Simulation summary

At the r2SCAN+rVV10 level, bis(ethylcyclopentadienyl)ruthenium adsorbed on Ru(0001) with 1 ML of H in fcc hollow sites (slab cell with a surface area of 1.01 nm²) shows a change in the cell's dipole moment on adsorption (positive if its positive end points outward) of 0.31 e Å, a ΔΦ_ads of -0.56 eV, a zero-point energy (ZPE) contribution to the adsorption energy of -0.02 eV and a harmonic adsorption entropy at 250 °C and 1 bar of -172 J/(mol K).

At the r2SCAN + T-matrix and Boltzmann transport level, an O-on-N substitution in GaN (charge +1, defect conc. 1E20 cm-3, w/o free-carrier scattering) (remark: this method missed its lab check on dopants that give free carriers; the defect's scattering is probably a little low) shows a phonon thermal conductivity normal to the c-axis at 300 K of 198 W/m-K and a phonon thermal conductivity parallel to the c-axis at T = 300 K of 194 W/m-K.

At the HSE06 level, interstitial Ir in α-quartz SiO2 (P3221) (net spin 0 μB at charge -1 and 1 μB at charge -2, in a metastable form at charge -2) (remark: one vibration describes it poorly; from an extrapolated curve; such values missed their lab check) shows a Huang-Rhys parameter for charge state -2, from the relaxed geometry of charge state -1 of 110.

According to LAK on r2SCAN geometries, an O atom (bonded to 3 In and 1 Zn; 2.86 Å from the defect) at an O vacancy holding one H (charge +1; as H on metal; the missing O was bonded to 1 In, 1 Ga and 2 Zn; nearest metals Ga at 1.9 Å, In at 2.3 Å, Zn at 2.6 Å, Zn at 3.1 Å and In at 3.6 Å) in InGaZnO4 in the amorphous phase (remark: such values missed their lab check; a learned potential made the glass; includes a lasting rearrangement of the glass; the sign means little, as η is near 1) has a NQCC C_Q for ¹⁷O of 1.49 MHz.